hydrolytic cleavage of the gallium–phosphorus bond of the GaP model compound Ga(OH)2(H2O)-PH2 by H2O in an aqueous medium, hydrolysis in pure water, 6 additional explicit water molecules; LC-ωPBE-D3(BJ)/SMD//B3LYP-D4 (remark: this method missed its lab check; includes the metal's uptake of water; the metal may hold too few waters); ΔG(separated reactants → intermediate) at 25 °C (bond intact, no new groups on the metal other than aqua ligands) -8.6 kJ/mol
the aqueous cleavage of the Si-O bond of Si(CH3)(OH)2-OSiH3 (a cluster model of a low-k organosilicate) by water (helped by F⁻), 3 further explicit waters, etchant at 1 mol/L, associative path; PBE0-D3(BJ)/SMD//B3LYP-D4 (remark: this method missed its lab check); G_rel of the intermediate (adduct, 25 °C, separated reactants as reference) 78.6 kJ/mol; Gibbs free energy of TS2 (Si–O bond cleavage with H transfer) relative to the separated reactants at 25 °C 87.4 kJ/mol
Ge(SiH3)3–OH + H3O⁺(aq) (Ge–O acid hydrolysis, SiGe cluster model), associative pathway, 3 additional explicit waters, etchant concentration 1 mol/L; r²SCAN-D4/SMD//B3LYP-D4 (remark: this method missed its lab check; a structure keeps a stray imaginary mode); G_rel of the intermediate (adduct, 25 °C, separated reactants as reference) 25.7 kJ/mol